Simulation summary

cubic Ir (#225) (pure shear stress on the (111) plane in the [1-10] direction) was studied in RPBE (remark: past the first instability in r2SCAN), where its τ_true at shear strain γ = 12.2% equals 19.1 GPa, its τ_true at shear strain γ = 14% equals 19.9 GPa, its τ_true at shear strain γ = 15.8% equals 19.8 GPa and its τ_true at shear strain γ = 17.5% equals 18.7 GPa.

Within RPBE, Ge (Fd-3m) (under a constant hydrostatic pressure of 4 GPa, in shear on (111) along [11-2], other stresses relaxed, stress and strain counted from the hydrostatic state) is found to have a τ_true at shear strain γ = 1.4% of 0.56 GPa, a τ_true at shear strain γ = 3.5% of 1.34 GPa, a τ_true at shear strain γ = 7% of 2.51 GPa, a τ_true at shear strain γ = 10.5% of 3.47 GPa, a τ_true at shear strain γ = 14% of 4.14 GPa and a τ_true at shear strain γ = 17.5% of 4.52 GPa.

Within r2SCAN, cubic Cu (#225) ((111)[11-2] shear at a constant hydrostatic pressure of 8 GPa, other stress components relaxed, stress and strain relative to the hydrostatic state) is found to have a τ_true at shear strain γ = 14% of 2.64 GPa and a τ_true at shear strain γ = 17.5% of 2.42 GPa.

Within PBEsol, cubic GaAs (#216) (pure shear stress on the (001) plane in the [110] direction) is found to have a τ_true at shear strain γ = 1.4% of 0.78 GPa, a τ_true at shear strain γ = 3.5% of 1.91 GPa, a τ_true at shear strain γ = 7% of 3.76 GPa, a τ_true at shear strain γ = 10.5% of 5.48 GPa, a τ_true at shear strain γ = 14% of 6.96 GPa and a τ_true at shear strain γ = 17.5% of 8.18 GPa.

cubic MgO (#225) (pure shear stress on the (111) plane in the [11-2] direction) was studied in RPBE (remark: past the first instability in r2SCAN), where its τ_true at shear strain γ = 42% equals 22.4 GPa, its τ_true at shear strain γ = 45.5% equals 22.1 GPa and its τ_true at shear strain γ = 49% equals 21.6 GPa.

cubic TaN (#225) (pure shear stress on the (110) plane in the [1-10] direction) was studied in PBEsol (remark: in r2SCAN the structure is unstable, or nearly so, even before it's strained), where its τ_true at shear strain γ = 17.5% equals 24.4 GPa, its τ_true at shear strain γ = 19.2% equals 23.9 GPa and its τ_true at shear strain γ = 21% equals 22.8 GPa.

Within r2SCAN, rhombohedral LiNbO3 (#161) (LiNbO3 structure, sheared on the (0001) plane in the [1-100] direction, all other stresses zero) is found to have a τ_true at shear strain γ = 15% of 6.26 GPa, a τ_true at shear strain γ = 15.8% of 6.30 GPa, a τ_true at shear strain γ = 16.6% of 6.15 GPa and a τ_true at shear strain γ = 17.5% of 6.00 GPa.

Within r2SCAN, hexagonal ZrB2 (#191) (AlB2 structure, sheared on the (10-10) plane in the [0001] direction, all other stresses zero) is found to have a τ_true at shear strain γ = 21% of 43.9 GPa, a τ_true at shear strain γ = 24.5% of 47.5 GPa, a τ_true at shear strain γ = 26.2% of 48.1 GPa and a τ_true at shear strain γ = 27.1% of 48.1 GPa.

cubic Ta (#229) (sheared along [-1-11] on (112) with all other stress components relaxed to a constant 2 GPa hydrostatic tension, stress and strain in excess of their hydrostatic values) was studied in RPBE, where its τ_true at shear strain γ = 1.4% equals 0.70 GPa, its τ_true at shear strain γ = 3.5% equals 1.77 GPa, its τ_true at shear strain γ = 7% equals 3.45 GPa, its τ_true at shear strain γ = 10.5% equals 4.73 GPa and its τ_true at shear strain γ = 14% equals 5.40 GPa.

Within RPBE, hexagonal AlN (#186) (hexagonal wurtzite, shear plane (11-20), shear direction [0001], cell otherwise free to deform) is found to have a τ_true at shear strain γ = 1.4% of 1.54 GPa, a τ_true at shear strain γ = 3.5% of 3.86 GPa, a τ_true at shear strain γ = 7% of 7.68 GPa, a τ_true at shear strain γ = 10.5% of 11.4 GPa, a τ_true at shear strain γ = 14% of 15.0 GPa and a τ_true at shear strain γ = 17.5% of 18.3 GPa.

cubic InP (#216) (pure shear stress on the (110) plane in the [1-10] direction) was studied in RPBE, where its τ_true at shear strain γ = 42% equals 5.32 GPa, its τ_true at shear strain γ = 45.5% equals 5.31 GPa, its τ_true at shear strain γ = 49% equals 5.24 GPa and its τ_true at shear strain γ = 52.5% equals 4.96 GPa.

LiTaO3 (R3c) (LiNbO3-type structure, in shear on (0001) along [2-1-10], other stresses relaxed) was studied in r2SCAN, where its τ_true at shear strain γ = 1.4% equals 1.38 GPa, its τ_true at shear strain γ = 3.5% equals 3.41 GPa, its τ_true at shear strain γ = 7% equals 6.42 GPa, its τ_true at shear strain γ = 10.5% equals 8.66 GPa, its τ_true at shear strain γ = 12.2% equals 9.39 GPa and its τ_true at shear strain γ = 14% equals 9.67 GPa.

hexagonal SiC (#186) (4H, (10-10)[0001] shear, all other stress components relaxed) was studied in PBEsol, where its τ_true at shear strain γ = 1.4% equals 2.20 GPa, its τ_true at shear strain γ = 3.5% equals 5.48 GPa, its τ_true at shear strain γ = 7% equals 10.9 GPa, its τ_true at shear strain γ = 10.5% equals 16.1 GPa, its τ_true at shear strain γ = 14% equals 20.9 GPa and its τ_true at shear strain γ = 17.5% equals 25.3 GPa.

An ordered alloy with B on 1 of 32 Si sites in Si (#227) (charge-neutral Si31B cell with I-43m symmetry, sheared on the (111) plane in the [11-2] direction, remaining stresses relaxed to zero) was studied in r2SCAN, where its τ_true at shear strain γ = 1.4% equals 0.74 GPa, its τ_true at shear strain γ = 3.5% equals 1.85 GPa, its τ_true at shear strain γ = 7% equals 3.62 GPa, its τ_true at shear strain γ = 10.5% equals 5.25 GPa, its τ_true at shear strain γ = 14% equals 6.68 GPa and its τ_true at shear strain γ = 17.5% equals 7.73 GPa.

Within r2SCAN, hexagonal Ti (#194) (pure shear stress on the (10-10) plane in the [-12-10] direction) (remark: in r2SCAN the structure is unstable, or nearly so, even before it's strained; sensitive to the electronic smearing) is found to have a τ_true at shear strain γ = 1.4% of 0.71 GPa, a τ_true at shear strain γ = 3.5% of 1.76 GPa, a τ_true at shear strain γ = 7% of 3.29 GPa, a τ_true at shear strain γ = 8.8% of 3.89 GPa, a τ_true at shear strain γ = 10.5% of 4.09 GPa and a τ_true at shear strain γ = 11.4% of 4.00 GPa.

cubic CoSi2 (#225) (fluorite structure, (001)[110] shear, other stress components relaxed) was studied in r2SCAN (remark: past the first instability in r2SCAN), where its τ_true at shear strain γ = 14% equals 11.0 GPa.

Mo (Im-3m) (in shear on (123) along [11-1], other stresses relaxed) was studied in RPBE, where its τ_true at shear strain γ = 21% equals 16.3 GPa, its τ_true at shear strain γ = 24.5% equals 16.6 GPa, its τ_true at shear strain γ = 26.2% equals 16.4 GPa and its τ_true at shear strain γ = 28% equals 15.6 GPa.

Within PBEsol, Pt (Fm-3m) (in shear on (111) along [11-2], other stresses relaxed) (remark: sensitive to the electronic smearing) is found to have a τ_true at shear strain γ = 10.5% of 1.25 GPa.

Within RPBE, cubic CaF2 (#225) (fluorite structure, (001)[100] shear, other stress components relaxed) (remark: past the first instability in r2SCAN) is found to have a τ_true at shear strain γ = 45.5% of 6.28 GPa and a τ_true at shear strain γ = 49% of 6.05 GPa.

Within r2SCAN, CdTe (F-43m) (in shear on (111) along [1-10], other stresses relaxed) is found to have a τ_true at shear strain γ = 40.2% of 2.16 GPa and a τ_true at shear strain γ = 42% of 2.09 GPa.

Within RPBE, cubic W (#229) (pure shear stress on the (110) plane in the [001] direction) is found to have a τ_true at shear strain γ = 1.4% of 1.97 GPa, a τ_true at shear strain γ = 3.5% of 4.86 GPa, a τ_true at shear strain γ = 7% of 9.50 GPa, a τ_true at shear strain γ = 10.5% of 13.9 GPa, a τ_true at shear strain γ = 14% of 17.5 GPa and a τ_true at shear strain γ = 17.5% of 20.5 GPa.

cubic SrTiO3 (#221) (cubic perovskite, (001)[100] shear, remaining stress components relaxed) was studied in RPBE (remark: in r2SCAN the structure is unstable, or nearly so, even before it's strained), where its τ_true at shear strain γ = 1.4% equals 1.48 GPa, its τ_true at shear strain γ = 3.5% equals 3.72 GPa, its τ_true at shear strain γ = 7% equals 7.46 GPa, its τ_true at shear strain γ = 10.5% equals 11.2 GPa, its τ_true at shear strain γ = 14% equals 15.0 GPa and its τ_true at shear strain γ = 17.5% equals 18.7 GPa.

tetragonal WSi2 (#139) (C11b-type, sheared along [100] on the (011) plane, remaining stresses relaxed to zero) was studied in RPBE, where its τ_true at shear strain γ = 1.4% equals 2.74 GPa, its τ_true at shear strain γ = 3.5% equals 6.79 GPa, its τ_true at shear strain γ = 7% equals 13.2 GPa, its τ_true at shear strain γ = 10.5% equals 18.9 GPa and its τ_true at shear strain γ = 14% equals 23.1 GPa.

Within RPBE, Ni (Fm-3m) (in shear on (001) along [100], other stresses relaxed) is found to have a τ_true at shear strain γ = 1.4% of 1.67 GPa, a τ_true at shear strain γ = 3.5% of 4.08 GPa, a τ_true at shear strain γ = 7% of 7.47 GPa, a τ_true at shear strain γ = 10.5% of 9.43 GPa, a τ_true at shear strain γ = 12.2% of 9.73 GPa and a τ_true at shear strain γ = 14% of 9.55 GPa.

Within PBEsol, rhombohedral Al2O3 (#167) (corundum lattice, sheared along [-1100] on the (0001) plane, remaining stresses kept at zero) is found to have a τ_true at shear strain γ = 1.4% of 1.97 GPa, a τ_true at shear strain γ = 3.5% of 4.92 GPa, a τ_true at shear strain γ = 7% of 9.78 GPa, a τ_true at shear strain γ = 10.5% of 14.2 GPa, a τ_true at shear strain γ = 14% of 18.1 GPa and a τ_true at shear strain γ = 17.5% of 21.0 GPa.

Within PBEsol, tetragonal MoSi2 (#139) (C11b-type, sheared along [100] on the (010) plane, remaining stresses relaxed to zero) is found to have a τ_true at shear strain γ = 1.4% of 2.82 GPa, a τ_true at shear strain γ = 3.5% of 7.01 GPa, a τ_true at shear strain γ = 7% of 13.8 GPa, a τ_true at shear strain γ = 10.5% of 20.0 GPa and a τ_true at shear strain γ = 14% of 25.3 GPa.

Within PBEsol, cubic TiN (#225) (pure shear stress on the (110) plane in the [001] direction) is found to have a τ_true at shear strain γ = 21% of 37.2 GPa, a τ_true at shear strain γ = 24.5% of 43.4 GPa and a τ_true at shear strain γ = 28% of 49.2 GPa.

monoclinic HfO2 (#14) (baddeleyite form, lattice parameters a < b < c, monoclinic angle β = 100°, under (110)[00-1] shear stress only) was studied in r2SCAN, where its τ_true at shear strain γ = 12.2% equals 8.42 GPa.

cubic BN (#216) (pure shear stress on the (111) plane in the [11-2] direction) was studied in PBEsol, where its τ_true at shear strain γ = 1.4% equals 4.73 GPa, its τ_true at shear strain γ = 3.5% equals 11.5 GPa, its τ_true at shear strain γ = 7% equals 22.0 GPa, its τ_true at shear strain γ = 10.5% equals 31.3 GPa, its τ_true at shear strain γ = 14% equals 39.5 GPa and its τ_true at shear strain γ = 17.5% equals 46.6 GPa.

Within r2SCAN, Fe (Im-3m) (in shear on (112) along [-1-11], other stresses relaxed) (remark: functionals differ widely for this metal) is found to have a τ_true at shear strain γ = 18.9% of 4.50 GPa, a τ_true at shear strain γ = 21% of 4.41 GPa and a τ_true at shear strain γ = 24.5% of 3.87 GPa.

RuAl (Pm-3m) (in shear on (112) along [-1-11], other stresses relaxed) was studied in r2SCAN, where its τ_true at shear strain γ = 1.4% equals 1.43 GPa, its τ_true at shear strain γ = 3.5% equals 3.54 GPa, its τ_true at shear strain γ = 7% equals 6.92 GPa, its τ_true at shear strain γ = 10.5% equals 10.1 GPa, its τ_true at shear strain γ = 14% equals 12.9 GPa and its τ_true at shear strain γ = 17.5% equals 15.3 GPa.

Within r2SCAN, hexagonal ZnO (#186) (hexagonal wurtzite, shear plane (10-10), shear direction [0001], cell otherwise free to deform) is found to have a τ_true at shear strain γ = 1.4% of 0.55 GPa, a τ_true at shear strain γ = 3.5% of 1.35 GPa, a τ_true at shear strain γ = 7% of 2.67 GPa, a τ_true at shear strain γ = 10.5% of 4.00 GPa, a τ_true at shear strain γ = 14% of 5.33 GPa and a τ_true at shear strain γ = 17.5% of 6.68 GPa.